[r2SCAN] amorphous oxide with a metal composition of In:Ga:Zn = 2:1:2, In atom (bonded to 6 O; 3.72 Å from the defect) at interstitial H (charge +1; as a hydroxyl; nearest metals Zn at 2.5 Å, In at 2.7 Å, Zn at 2.7 Å, In at 2.8 Å and In at 3.5 Å) (remark: such values missed their lab check, which had only other elements; a learned potential made the glass; includes a lasting rearrangement of the glass; the sign means little, as η is near 1): ¹¹⁵In quadrupole coupling C_Q (eQV_zz/h) = -77 MHz, asymmetry parameter of the nuclear quadrupole interaction = 0.94
[r2SCAN] single O atom inserted into amorphous Ru₅₀Zr₅₀, averaged over structural models (remark: not checked against measurements; a learned potential made the glass): zero-point correction to the activation energy of permeation (from triplet O2 gas) = 0.01 eV
[r2SCAN] InAlP₂ (P-4m2) containing 1.4×10²¹ C atoms/cm³ in place of 12.5% of the Al atoms, ordered alloy host, neutral dopants in a periodic supercell, lattice fixed at undoped r2SCAN values, Cs site, without spin-orbit coupling (remark: not checked against measurements; another form is close in energy, and other methods may prefer it; the conduction band edge is ill-defined): shift on doping of the fourth-lowest level into which the conduction band edge splits (minority spin) = 0.221 eV, spectral weight of the fourth-lowest level into which the conduction band edge splits (minority spin) = 8 %, shift on doping of the fifth-lowest level into which the conduction band edge splits (minority spin) = 0.419 eV, spectral weight of the fifth-lowest level into which the conduction band edge splits (minority spin) = 14 %
[LAK on r2SCAN geometries] amorphous oxide with a metal composition of In:Ga:Zn = 5:1:3, Zn atom (bonded to 5 O; 3.71 Å from the defect) at interstitial H (charge +1; as a hydroxyl; nearest metals Zn at 2.4 Å, Zn at 2.5 Å, Zn at 2.5 Å, In at 2.6 Å and In at 2.7 Å) (remark: such values missed their lab check; a learned potential made the glass; the structure isn't a minimum in HSE06; includes a lasting rearrangement of the glass): C_Q(⁶⁷Zn) = 17.7 MHz
[HSE06] Cl_O in a-In₂O₃ (remark: a learned potential made the glass; not checked against measurements; a lower hop is often missed; one hop doesn't show how mobile it is): σ_site of the lowest single-jump barrier for Cl migration, charge +1 = 0.34 eV
[r2SCAN with a full core hole] amorphous ternary oxide containing indium and gallium in a mole ratio of 2 to 1, O atom (neighbours Ga at 2.04 Å (which has 6 O), In at 2.12 Å (5 O), In at 2.19 Å (6 O), In at 2.26 Å (7 O)), pristine, quenched model 2, 1 eV broadening, energies calibrated against the measured ZnO peak (remark: not checked against measurements; a learned potential made the glass): maximum cross-section σ_max of the 1st of 3 O K-edge absorption peaks = 1.25 Mb, O K-edge XAS peak cross-section (peak 2 of 3) = 0.72 Mb, maximum cross-section of the 3rd of 3 peaks in the O K-edge absorption spectrum = 0.68 Mb
[HISS] H interstitial in the interfacial region of Al₂O₃ on In-terminated (001) InP, 4.4 Å into the amorphous Al2O3 from interface 1, the upper cation-terminated (001) face of InP against Al2O3, bonded to 1 O at charge +1, bonded to 2 Al at charge -1, Fermi level at the VBM of InP, against H2 molecules (remark: one site in one model; not checked against measurements): E_f (q = 0) = 2.30 eV, E_f (q = -1) = 3.14 eV
[ωB97M-V/SMD//B3LYP-D4] antimony-doped silicon cluster model SiF₃–SbH₂ undergoing Si–Sb bond cleavage by OH⁻ (aq), 3 extra explicit H2O, [etchant] = 1 M, associative pathway (remark: this method missed its lab check; in ωB97M-V/SMD it lies below a neighboring minimum, so is no barrier from that side): G_rel of the 3rd TS (H transfer, T = 25 °C, zero at separated reactants) = -44.2 kJ mol⁻¹
[harmonic transition-state theory on rev-vdW-DF2] reaction IrCp(CO)2* + O* → IrCp(CO)* + CO2* on Ir(211) precovered with 7.7 O per nm², in-plane cell area 1.82 nm² (remark: this method missed its lab check on clean surfaces' barriers; an adsorbed state may be short-lived; the barrier may be too low, as DFT didn't follow the whole path; DFT didn't follow the whole path; may be too fast, as any rise to the separated fragments isn't counted): log10 of the site-normalized forward rate constant in s⁻¹ at unit coverages, 200 °C = -6.5, log10 of the site-normalized forward rate constant in s⁻¹ at unit coverages, 300 °C = -3.1, log10 of the site-normalized forward rate constant in s⁻¹ at unit coverages, 400 °C = -0.7
[PW6B95-D3(BJ)//ωB97X-D3(BJ)] protonolysis reaction BCl₂I(g) + HI(g) → BClI₂(g) + HCl(g) (remark: the same calculation in ωB97M-V missed its lab check on activation energies): 298 K activation enthalpy for the singlet channel measured from the separated-reactant asymptote = 97.1 kJ mol⁻¹
[ωB97M-V/SMD//B3LYP-D4] first intermediate in the aqueous cleavage of the Si-O bond of Si(CH3)(OH)2-OSiH3 (a cluster model of a low-k organosilicate) by H2O2 (keeping its O-O bond), 3 further explicit waters, etchant at 1 mol/L, associative path; at this point: adduct: bond order (Wiberg) of the Si–O linkage to the departing fragment = 0.56, IAO charge on the central Si atom = 1.77 e, IAO charge on the leaving O = -1.04 e
[PBEsol] diffusion of the pair of substitutional Mn and a vacancy on Al sites along the Σ3 (112)[1-10] symmetric tilt grain boundary in L12 Al3Sc (remark: not checked against measurements): energy of the defect at the boundary minus that of the same defect in bulk Al₃Sc = -0.53 eV
[DD-PBE0 on HSE06 geometries] HfZrO4 (Pc), Y on Zr's site next to interstitial H, polar orthorhombic phase, Hf and Zr in alternate (001) planes, charge +1, spin 1/2, about C1 symmetry, nucleus: H with 1 O at 0.97 Å, 1 Hf at 2.43 Å, 1 Zr at 2.43 Å and 1 Y at 2.74 Å, part of the defect, 2.96 Å from the atom with the most spin (remark: a lower, rearranged state exists): ¹H Fermi contact coupling = -0.01 MHz, electron–nuclear dipolar coupling A_dip of ¹H (A∥ = A_iso + 2A_dip) = 2.40 MHz, integrated spin magnetization in the atom's Voronoi volume = -0.002 electrons
[r2SCAN+rVV10] H/Ge(111) at a coverage of one H on every top-layer Ge atom, etch step (*Ge)SiI3 + H2O(g) → *GeH + SiI3(OH)(g) (H2O breaking the last Si-Ge back bond), simulation cell of 1.25 nm² (remark: its k-points omit Γ, so the gap may be too wide): vacuum-referenced highest occupied eigenvalue of the slab prior to the step = -4.91 eV, lowest unoccupied level of the slab relative to the vacuum level before reaction = -3.42 eV, highest occupied eigenvalue of the reacted slab, referenced to the vacuum level, with no gas-phase products present = -4.69 eV
[r2SCAN-D4/SMD//B3LYP-D4 with no outer waters] aqueous conversion of [Hf(C2H5O2)(OH)(H2O)6]²⁺ (dodecahedral, singlet, ligand bound by 1 alcohol O, protonated at alcohol O) to [Hf(C2H5O2)(OH)(H2O)4]²⁺ (octahedral, singlet, ligand bound by 1 alcohol O, protonated at alcohol O), balanced by liquid water; ligand, in any protonation state: ethylene glycol (remark: not checked against measurements): standard-state Gibbs free energy change (25 °C) = -2.4 kJ mol⁻¹
[r2SCAN on r2SCAN+rVV10 geometries] bare monoclinic HfO2(001), O atom (bonded to H and O, and to Hf of the surface) of intact adsorbed H2O2, coverage 0.95 per nm² (remark: the surface is metastable, as it has a lower form; at best metastable, as a reacted form is lower; a bond of the surface opens; less sure, as electrons probably drifted into a level that the hole pulls down): Bader charge on core-ionised O, counting the hole's positive charge = -0.54 e, core-hole-induced increase in the adsorbate's Bader electron count (overestimates CT) = 0.30
[HISS] a Si dangling bond (backed by three Si) with added Cl near the interface of SiO2 on Si0.75Ge0.25(001) strained to Si, 0.8 Å into the Si0.75Ge0.25 from interface 2 (remark: one site in one model; the site was built around H, so may be tight; a lower structure may be missing; not checked against measurements): energy gain on capture of a free Cl atom (positive if bound) without change of the charge state 0 = 3.35 eV, Cl binding energy Eb (free-atom reference, EF at the Si₀.₇₅Ge₀.₂₅ VBM, positive = bound) = 3.35 eV, Cl binding energy Eb (free-atom reference, positive if bound, EF at Si₀.₇₅Ge₀.₂₅ midgap) = 3.35 eV, Eb vs. free Cl atom (EF = Ec of Si₀.₇₅Ge₀.₂₅, > 0 if bound) = 3.17 eV
[r2SCAN] silicon (P6₃/mmc), hexagonal-diamond structure, in shear on (0001) along [2-1-10], other stresses relaxed (remark: this method missed its lab check): ideal shear strength τ_max (first peak of true stress vs. strain) = 10.0 GPa, theoretical shear strength normalised by the shear modulus = 0.185
[PBEsol] (0001) face of beta-Si₃N₄ carrying 6.0 NH₂ sites and 6.0 NH sites per nm², band of the rock of NH2 bonded to Si (2 modes per cell) at the reacting site before the step N-H* + SiMe3Cl → N-SiMe3* + HCl, in-plane cell area of 1.5 nm² (remark: not checked against measurements; rough, from few k-points): sum of the two in-plane components of the infrared intensity per cell = 280 km/mol
[LDA on r2SCAN+rVV10 geometries] a shorted capacitor of tetragonal (P4mm) KNbO3 (001) between Ir-ended IrAl(001) electrodes, 16 cation planes thick, ending in NbO2 below and KO above, CsCl-type IrAl strained to fit the film, abrupt single-domain model, polarized toward the top interface, reached by spontaneous reversal from the opposite polarity (remark: the same calculation in HSE06 missed its lab check; the electrode is strained by up to 6.1%; sensitive to the k-mesh; carriers spilled into the film in r2SCAN+rVV10, so barriers and fields reflect a pinned band edge, not the interface): φBn at the interface where P points from the electrode into the film = 0.02 eV, EC − EF at the interface that the polarisation points towards = -0.32 eV, hole Schottky barrier height with polarization pointing away from the interface = 1.50 eV, p-type Schottky barrier with polarisation pointing towards the interface = 1.84 eV
[PBEsol + non-self-consistent spin-orbit coupling on rescaled r2SCAN geometries] TaN (P-6m2), free-standing 1.3 nm thick (0001) film, 9 atomic layers, both faces Ta-terminated, with 6.7 O atoms/nm² adsorbed in an ordered layer on the top face, 300 K, current along [11-20] (remark: not checked against measurements; a slightly lower magnetic state may exist): Sharvin conductance per unit width = 7.44 G₀/nm, area-specific ballistic conductance G_bal/A = 0.446 ×10¹⁵ S/m², bulk-normalized ballistic conductance per area = 23.5, CRTA conductivity divided by the bulk value at identical τ = 23.5
[HSE06 on r2SCAN+rVV10 geometries] HfS₂ (P-3m1) with 2.08% Br substitution for S (6.2×10²⁰ cm⁻³), bulk layered compound, periodic impurities in the neutral charge state, lattice vectors from r2SCAN+rVV10 before doping, SOC off (remark: this method missed its lab check): rigid-band conductivity effective mass of the pure host at the same free-electron density = 0.663 mₑ, bare plasma energy for the same number of electrons in the rigid bands of the undoped host = 1.14 eV
[rev-vdW-DF2] tungsten disulfide (P6₃/mmc), 2H phase, stretched in the [0001] direction, transverse and shear stresses relaxed (remark: the same calculation in r2SCAN+rVV10 missed its lab check): ideal tensile strength (first maximum of the true stress) = 1.84 GPa
[r2SCAN+rVV10] Si₂H₆ on clean Al(111), 0.91 intact molecules per nm²: work function shift upon adsorption = -0.11 eV